crystal, symmetry, case, functional, remark, result
IrCu7, P4/mmm, -, PBEsol, -, electronic density of states near the Fermi level (within about 0.4 eV) 0.598 states/eV per atom
orthorhombic TaMo2W6 intermetallic, Imm2, -, EAM (force field), -, "G_Hill 135.9 GPa; modulus of elasticity (Hill average) 350.9 GPa; maximum zone-centre phonon frequency ω_max of the modelled cell 236.9 cm^-1; mixing enthalpy with respect to I4/mmm TaW8 and I4/mmm TaMo8 0.208 meV atom⁻¹; VRH Poisson's ratio 0.291; speed of sound (longitudinal, polycrystalline) 5.210 km s⁻¹"
monoclinic GaIn2P2As(010) surface, Cm, 10.2 Å film, HSE06, -, electron affinity χ 3.89 eV
monoclinic Y3Rh8Ga intermetallic, Cm, "V_{Y}⁰ (next to 3 Ga, 12 Rh and 1 Y), 36-atom cell", HSE06, -, electronic density of states near the Fermi level (within about 0.4 eV) 0.589 states/eV per atom
Fe4IrAl5, P4/mmm, -, HSE06, doubtful: it includes the strain energy of another functional's geometry, ΔEf -0.18 eV per atom
LiMgH3, R-3, "Zn substituting for Li, 1 in 8", B1WC, "doubtful: the moment doesn't fit the electron count, so bands are partly filled on this k-mesh", calculated largest gap near EF 2.977 eV; calculated gap between the highest occupied and lowest unoccupied levels 0.000 eV; total magnetization of the cell 0.750 μB; highest spin moment of any atom 0.199 μB
trigonal CdPb2STe2, P-3m1, -, PET-MAD-S 1.6 (machine-learned potential), -, bulk modulus 48 GPa
cubic CrRu2Be intermetallic, Fm-3m, -, r²SCAN, -, V/N 11.7 Å³/atom